DFT results

Compound & Symmetry & Method & Mean Bader charge (Cd) [e] & Mean Bader charge (P) [e] & Mean Bader charge (Se) [e] \\
\hline
Cd2P2Se6 & R-3, No. 148 & r2SCAN+rVV10 & 0.86 & 0.42 & -0.43 \\